Computed values

MeOH adsorbed on bare bixbyite Y2O3(111) (coverage 0.52 per nm², reacted: split into CH3O (on Y) and H (on O), 1 O-H bond opened) was studied in RPBE-D3//r2SCAN+rVV10 (remark: other products may be lower), where its reactive chemisorption energy, gas-phase reference (negative = exothermic) equals -2.06 eV.
Within r2SCAN+rVV10, B2H6 adsorbate on hydroxylated hexagonal wurtzite ZnO(10-10) with surface densities of 3.0 nm⁻² terminal OH, 3.0 nm⁻² bridging OH and 3.0 nm⁻² H2O (coverage 0.75 per nm², reacted: 1 of its B on 1 O, rearranged, and in the adsorbate 1 B-H bond opened, and in the surface 1 O-H bond opened and 1 O-H bond formed) (remark: not checked against measurements; other products may be lower) is found to have a reactive chemisorption energy, gas-phase reference (negative = exothermic) of -0.83 eV.
adsorption structure of H2O2 on bare, non-hydroxylated β-Ga2O3(010) (coverage 0.73 per nm², reacted: split into O2 (on Ga) and 2 × H (on O), 2 O-H bonds opened) was studied in rev-vdW-DF2//r2SCAN+rVV10 (remark: the surface is metastable, as it has a lower form; other products may be lower), where its reactive chemisorption energy, gas-phase reference (negative = exothermic) equals -3.06 eV.
Within r2SCAN+rVV10, the NbCl5/α-Al2O3(0001) adsorption system, bare surface (coverage 0.73 per nm², reacted: split into NbCl4 (on Al and O) and Cl (on Al), 1 Nb-Cl bond opened) (remark: not checked against measurements; other products may be lower) is found to have a reactive chemisorption energy, gas-phase reference (negative = exothermic) of -3.52 eV.
Within ωB97M-V//r2SCAN+rVV10, Hf(NMe2)4 adsorbed on hydroxylated monoclinic HfO2(-111), with 2.3 terminal OH and 2.3 bridging OH per nm² (coverage 0.76 per nm², reacted: split into HfC6H18N3 (on Hf and O) and C2H7N (with H from the surface, unbound), 1 Hf-N bond opened) (remark: not checked against measurements; other products may be lower) is found to have a reactive chemisorption energy, gas-phase reference (negative = exothermic) of -4.28 eV.
Sn(NMe2)4 adsorbed on bare InP(110) (coverage 0.68 per nm², reacted: split into SnC6H18N3 (on In) and C2H6N (on P), 1 Sn-N bond opened) was studied in r2SCAN+rVV10 (remark: this method missed its lab check; other products may be lower), where its reactive chemisorption energy, gas-phase reference (negative = exothermic) equals -2.45 eV.
Within rev-vdW-DF2//r2SCAN+rVV10, Sn(NMe2)4 adsorbed on amorphous InGaZnO4 with 6.9 OH per nm² (coverage 0.86 per nm², reacted: SnC8H25N4 (with H from the surface, on Ga and O)) (remark: not checked against measurements; one small patch, and a learned potential made the glass; the surface is metastable, as it has a lower form; other products may be lower) is found to have a reactive chemisorption energy, gas-phase reference (negative = exothermic) of -2.28 eV.
Within HSE06-D3//r2SCAN+rVV10, CF2 on an a-SiO2 slab with a surface density of 4.1 F per nm² (coverage 0.69 per nm², reacted: its C on 1 O and 1 Si, inserted into a surface bond, and in the surface 1 Si-O bond opened) (remark: not checked against measurements; one small patch, and a learned potential made the glass; the surface is metastable, as it has a lower form; other products may be lower) is found to have a reactive chemisorption energy, gas-phase reference (negative = exothermic) of -1.68 eV.
PhSH adsorbed on bare θ-TaN(0001), ending in Ta (coverage 1.12 per nm², reacted: split into C6H5S (on Ta) and H (on Ta), 1 S-H bond opened) was studied in vdW-DF2 (remark: the same calculation in r2SCAN+rVV10 missed its lab check; the surface is metastable, as it has a lower form; other products may be lower), where its reactive chemisorption energy, gas-phase reference (negative = exothermic) equals -4.58 eV.
Within ωB97M-V//r2SCAN+rVV10, SiH4 adsorbed on bare diamond(100), with symmetric dimers (2×1) (coverage 0.99 per nm², reacted: split into SiH3 (on C) and H (on C), 1 Si-H bond opened) (remark: the same calculation in r2SCAN+rVV10 missed its lab check; other products may be lower) is found to have a reactive chemisorption energy, gas-phase reference (negative = exothermic) of -4.10 eV.
HF adsorbed on bare tetragonal SrTiO3(001), SrO-ended (coverage 0.83 per nm², reacted: split into F (on Sr) and H (on O), 1 F-H bond opened) was studied in ωB97M-V//r2SCAN+rVV10 (remark: not checked against measurements; the real surface's reconstruction is left out), where its reactive chemisorption energy, gas-phase reference (negative = exothermic) equals -2.28 eV.
Within rev-vdW-DF2//r2SCAN+rVV10, Si0.5Ge0.5(100)-(2×1) with H-capped dimers (one H per dimer atom) and adsorbed InCl3 (coverage 0.82 per nm², reacted: its In on 1 Ge, 1 of its Cl on 1 Si, inserted into a surface bond, and in the surface 1 Ge-Si bond opened) (remark: not checked against measurements; one random arrangement of the alloy; counts from the monomer, though the vapour can be largely dimers; other products may be lower) is found to have a reactive chemisorption energy, gas-phase reference (negative = exothermic) of -1.07 eV.
SiCl2 adsorbed on bare Cu(111) (coverage 1.14 per nm², reacted: split into SiCl (on Cu) and Cl (on Cu), 1 Si-Cl bond opened) was studied in vdW-DF2 (remark: the same calculation in r2SCAN+rVV10 missed its lab check; other products may be lower), where its reactive chemisorption energy, gas-phase reference (negative = exothermic) equals -1.01 eV.
Within ωB97M-V//r2SCAN+rVV10, H2S on the bare Ge(111) (2×2) adatom–rest-atom surface (coverage 0.60 per nm², reacted: split into SH (on Ge) and H (on Ge), 1 S-H bond opened) (remark: the same calculation in r2SCAN+rVV10 missed its lab check; other products may be lower) is found to have a reactive chemisorption energy, gas-phase reference (negative = exothermic) of -2.13 eV.
TiN(111) with 1 ML NH on the next N sites and adsorbed XeF2 (coverage 1.08 per nm², reacted: split into Xe (unbound) and 2 × F (on Ti), 2 Xe-F bonds opened) was studied in r2SCAN+rVV10 (remark: not checked against measurements; an idealized termination), where its reactive chemisorption energy, gas-phase reference (negative = exothermic) equals -6.02 eV.
Within rev-vdW-DF2, HfCp(NMe2)3 adsorbed on W(110), with half a layer of O in threefold hollows (2×1) (coverage 0.88 per nm², reacted: split into HfC9H17N2 (on O and W) and C2H6N (on W), 1 Hf-N bond opened) (remark: not checked against measurements; other products may be lower) is found to have a reactive chemisorption energy, gas-phase reference (negative = exothermic) of -2.05 eV.
Within r2SCAN+rVV10, PCl3 on the bare cobalt (0001) surface (coverage 1.19 per nm², reacted: split into P (on Co) and 3 × Cl (on Co), 3 P-Cl bonds opened) (remark: this method missed its lab check; other products may be lower) is found to have a reactive chemisorption energy, gas-phase reference (negative = exothermic) of -5.84 eV.
C2H2 adsorbed on Cl-terminated Si(100)-(2×1) with one Cl per dimer atom (coverage 0.85 per nm², reacted: C2H2Cl (with Cl from the surface, on Si)) was studied in r2SCAN+rVV10 (remark: not checked against measurements; other products may be lower), where its reactive chemisorption energy, gas-phase reference (negative = exothermic) equals -0.92 eV.
B2H6-adsorbed hydroxylated m-ZrO2 (-111) surface, 4.5 bridging OH groups/nm² (coverage 0.75 per nm², reacted: 1 of its B on 1 O, 1 of its H on 1 Zr, 1 of its B on 1 Zr, rearranged, and in the adsorbate 1 B-H bond opened, and in the surface 1 Zr-O bond opened and 1 Zr-O bond formed) was studied in ωB97M-V//r2SCAN+rVV10 (remark: not checked against measurements; other products may be lower), where its reactive chemisorption energy, gas-phase reference (negative = exothermic) equals -1.31 eV.
Within r2SCAN+rVV10, AlMe3 adsorbed on hydroxylated rutile SnO2(110), with 4.7 terminal OH and 4.7 bridging OH per nm² (coverage 0.78 per nm², reacted: split into AlCH3 (on O) and C2H6 (unbound), 2 Al-C bonds opened and 1 C-C bond formed) (remark: not checked against measurements; electrons probably enter the slab's conduction band, so it's sensitive to the cell and method; depends on the slab's thickness; counts from the monomer, though the vapour can be largely dimers; other products may be lower) is found to have a reactive chemisorption energy, gas-phase reference (negative = exothermic) of -2.02 eV.
SiCl4 adsorbed on AlN(0001), with three F for every four top Al atoms (coverage 1.00 per nm², reacted: split into SiCl3 (on F) and Cl (on Al), 1 Si-Cl bond opened) was studied in HSE06-D3//r2SCAN+rVV10 (remark: not checked against measurements; the slab has an unscreened polarization field; other products may be lower), where its reactive chemisorption energy, gas-phase reference (negative = exothermic) equals -1.86 eV.
HfCp(NMe2)3 adsorbed on bare rutile TiO2(110) (coverage 0.87 per nm², reacted: split into HfC9H17N2 (on O and Ti) and C2H6N (on Ti), 1 Hf-N bond opened) was studied in r2SCAN+rVV10 (remark: not checked against measurements; depends on the slab's thickness; other products may be lower), where its reactive chemisorption energy, gas-phase reference (negative = exothermic) equals -2.85 eV.
Within RPBE-D3//r2SCAN+rVV10, Zr(NMe2)4 adsorbed on 4H-SiC(0001), with one OH on each top Si atom (coverage 1.02 per nm², reacted: ZrC8H26N4 (with H2 from the surface, on O)) (remark: not checked against measurements; an idealized termination; other products may be lower) is found to have a reactive chemisorption energy, gas-phase reference (negative = exothermic) of -2.45 eV.
HCl on clean GaP(110) (coverage 0.80 per nm², reacted: split into Cl (on Ga) and H (on P), 1 Cl-H bond opened) was studied in ωB97M-V//r2SCAN+rVV10 (remark: the same calculation in r2SCAN+rVV10 missed its lab check; other products may be lower), where its reactive chemisorption energy, gas-phase reference (negative = exothermic) equals -1.37 eV.
AsH3 adsorbed on bare NiAl(110) (coverage 1.08 per nm², reacted: split into AsH (on Al and Ni) and 2 × H (on Ni), 2 As-H bonds opened) was studied in r2SCAN+rVV10 (remark: this method missed its lab check; other products may be lower), where its reactive chemisorption energy, gas-phase reference (negative = exothermic) equals -2.19 eV.
H2Se adsorbed on bare Rh(111) (coverage 1.01 per nm², reacted: split into Se (on Rh) and 2 × H (on Rh), 2 Se-H bonds opened) was studied in r2SCAN+rVV10 (remark: this method missed its lab check; other products may be lower), where its reactive chemisorption energy, gas-phase reference (negative = exothermic) equals -4.06 eV.
Within rev-vdW-DF2, adsorption structure of H2S on bare, non-hydroxylated β-Mo2N(001) (coverage 0.69 per nm², reacted: split into S (on Mo) and 2 × H (on Mo), 2 S-H bonds opened) (remark: the same calculation in r2SCAN+rVV10 missed its lab check; the surface is metastable, as it has a lower form; other products may be lower) is found to have a reactive chemisorption energy, gas-phase reference (negative = exothermic) of -3.73 eV.
Within ωB97M-V//r2SCAN+rVV10, H2S adsorbed on hydroxylated bixbyite In2O3(111), with 3.4 bridging OH per nm² (coverage 0.56 per nm², reacted: split into SH (on In) and H (on O), 1 S-H bond opened) (remark: not checked against measurements; other products may be lower) is found to have a reactive chemisorption energy, gas-phase reference (negative = exothermic) of -1.44 eV.
HfCp2Me2 adsorbed on bare monoclinic WO3(001) (coverage 0.92 per nm², reacted: split into HfC11H13 (on O) and CH3 (on O), 1 Hf-C bond opened) was studied in RPBE-D3//r2SCAN+rVV10 (remark: not checked against measurements; electrons probably enter the slab's conduction band, so it's sensitive to the cell and method; other products may be lower), where its reactive chemisorption energy, gas-phase reference (negative = exothermic) equals -2.20 eV.
Within rev-vdW-DF2, SiHCl3 adsorbed on a bare TiSi2 (C54) (001) slab (coverage 0.64 per nm², reacted: split into SiHCl2 (on Si and Ti) and Cl (on Ti), 1 Si-Cl bond opened) (remark: not checked against measurements; the thin slab distorts; the surface is metastable, as it has a lower form; other products may be lower) is found to have a reactive chemisorption energy, gas-phase reference (negative = exothermic) of -2.59 eV.
Within vdW-DF2, ZrCl4 on the bare titanium (0001) surface (coverage 0.84 per nm², reacted: split into ZrCl2 (on Ti) and 2 × Cl (on Ti), 2 Zr-Cl bonds opened) (remark: the same calculation in r2SCAN+rVV10 missed its lab check; other products may be lower) is found to have a reactive chemisorption energy, gas-phase reference (negative = exothermic) of -4.19 eV.
Within vdW-DF2, clean Si-Co-Si trilayer-terminated CoSi2(111) with adsorbed SiH2Cl2 (coverage 0.91 per nm², reacted: split into SiH2Cl (on Co and Si) and Cl (on Co and Si), 1 Si-Cl bond opened) (remark: not checked against measurements; other products may be lower) is found to have a reactive chemisorption energy, gas-phase reference (negative = exothermic) of -0.03 eV.